DFT results

Q: What does rev-vdW-DF2 give for the band of the symmetric C-H stretch of CH2 bonded to C and N (mixed with the symmetric C-H stretch of CH3 bonded to N; the lower in wavenumber of 2 such; one mode per cell) at the reacting site after the step O-H* + Hf(NEtMe)4 → O-Hf(NEtMe)3* + HNEtMe on α-cristobalite SiO<sub>2</sub>(101) surface with 4.9 single silanol groups per nm² (A<sub>cell</sub> = 1.6 nm²) (remark: such values missed their lab check in r2SCAN+rVV10; the product may have lower forms)?
A: The band position (harmonic approximation) is 2835 1/cm.

Task: estimate the rev-vdW-DF2 result for the band of the scissor of NH2 bonded to Si (the higher in wavenumber of 2 such; one mode per cell) at the reacting site after the step N-H* + N-Hf(NH2)3* → (N)2Hf(NH2)2* + NH3 (earlier: HfCl4 binds at N-H and loses Cl as HCl, then NH3 replaces the grafted group's Cl with NH2, releasing HCl (three times)) on β-Si3N4(0001) with 6.0 NH2 and 6.0 NH per nm² (1.5 nm² cell) (remark: such values missed their lab check in r2SCAN+rVV10; the product may have lower forms).
Answer: band position (harmonic approximation) 1573 1/cm